First-principles data

According to r2SCAN, a Zn atom (neighbours O at 1.92, 1.92, 1.92 and 2.27 Å; nearest metal Ga at 3.09 Å; 2.8 Å from the defect) at interstitial H (charge +1; as a hydroxyl; nearest metals In at 2.6 Å, In at 2.6 Å, Zn at 2.8 Å, Ga at 3.0 Å and Ga at 3.0 Å) in a-InGaZnO4 at a low density of 5.53 g/cm³ (remark: such values missed their lab check; a learned potential made the glass) has a quadrupole coupling C_Q of ⁶⁷Zn of 32.4 MHz and a field-gradient asymmetry η of 0.19.

According to HSE06 on r²SCAN geometries, a Zn atom (bonded to 4 O; to 5 O without the defect; 3.48 Å from the defect) at interstitial H (charge +1; as a hydroxyl; nearest metals Zn at 2.3 Å, In at 2.7 Å, Zn at 2.7 Å, Zn at 2.8 Å and In at 2.8 Å) in amorphous oxide of In and Zn in the atomic ratio 1:3 (remark: such values missed their lab check; a learned potential made the glass) has a quadrupole coupling C_Q of ⁶⁷Zn of 40.3 MHz.

At the LAK on r²SCAN geometries level, a Zn atom (bonded to 4 O at 1.96 to 2.11 Å) in amorphous indium gallium zinc oxide with an atomic ratio of In:Ga:Zn = 1:1:2 (no defects, quench #6) (remark: such values missed their lab check; a learned potential made the glass) shows a quadrupole coupling C_Q of ⁶⁷Zn of 26.6 MHz.

According to r²SCAN with semicore states, a Zn atom (bonded to 4 O at 1.93 to 2.00 Å) in amorphous In-Ga-Zn oxide (In:Ga:Zn = 4:2:3) (defect-free, quenched sample 2) (remark: such values missed their lab check; a learned potential made the glass) has a quadrupole coupling C_Q of ⁶⁷Zn of 15.5 MHz.

According to LAK on r²SCAN geometries, a Zn atom (bonded to 4 O; 2.91 Å from the defect) at interstitial H (charge -1; as a hydroxyl; nearest metals Zn at 2.3 Å, In at 2.6 Å, In at 2.8 Å, Zn at 2.9 Å and In at 2.9 Å) in amorphous In-Ga-Zn oxide (In:Ga:Zn = 5:1:6) (remark: such values missed their lab check; a learned potential made the glass; it may ionize in a larger cell; metals trap two of the electrons, and in HSE06 such forms are almost never as stable as charge +1) has a quadrupole coupling C_Q of ⁶⁷Zn of 18.5 MHz.

At the HSE06 on r²SCAN geometries level, a Zn atom (bonded to 3 O at 1.87 to 2.00 Å) in amorphous indium gallium zinc oxide with an atomic ratio of In:Ga:Zn = 1:1:4 (no defects, quench #1) (remark: such values missed their lab check; a learned potential made the glass) shows a quadrupole coupling C_Q of ⁶⁷Zn of 47.8 MHz.